DFT results

Task: estimate the PBEsol+DMFT result for a (001) film of RuInO4 (about 8 Å thick (on the ordered crystal's own axes)) (remark: not the ground state).
Answer: calculated VBM–CBM gap 0.2 eV

Task: estimate the HSE06 result for TaMoN (tantalum molybdenum nitride) (P4/nmm).
Answer: calculated VBM–CBM gap 0.0 eV

Q: What does r2SCAN give for the (001) surface plane of thallium chloride (TlCl) (Fm-3m) (12.7 Å film)?
A: The calculated VBM–CBM gap is 3.4 eV.
In the lab, bulk TlCl (CsCl structure, Pm-3m) shows a band gap of 3.25 eV (4.2 K, indirect, X6+ to R6-).

Task: estimate the r2SCAN result for the (100) surface plane of Ca$_3$Hf$_2$TaN$_6$ (calcium hafnium tantalum nitride) (C2/m) (13.9 Å film).
Answer: calculated VBM–CBM gap 0.0 eV

Task: estimate the HSE06 result for the (110) surface of Rh4NiIn5 (P4/mmm) (6.6 Å film).
Answer: calculated VBM–CBM gap 0.0 eV

Task: estimate the HSE06 result for a (110) film of HfTiMoNi (about 9 Å thick, with Pt for the outermost Ni).
Answer: calculated VBM–CBM gap 0.0 eV

Q: What does mBJ give for Zn3Cd5SeTe7 (Pmm2)?
A: The calculated VBM–CBM gap is 1.8 eV.

Q: What does HISS give for Ir8Cu (I4/mmm)?
A: The calculated VBM–CBM gap is 0.0 eV.

Task: estimate the HSE06 result for the (101) surface of Mg5In4Al (P4/mmm) (9.4 Å film).
Answer: calculated VBM–CBM gap 0.0 eV

Task: estimate the HSE06 result for Cs2LiIrBr6 (P-3m1).
Answer: calculated VBM–CBM gap 3.2 eV

Q: What does HSE06 give for the (100) surface plane of BeHgS$_2$ (beryllium mercury sulfide) (Pmn2$_1$) (3.7 Å film)?
A: The calculated VBM–CBM gap is 3.5 eV.

Q: What does HSE06 give for Y$_4$Ni$_6$TlInGe$_8$ (I-42m)?
A: The calculated VBM–CBM gap is 0.0 eV.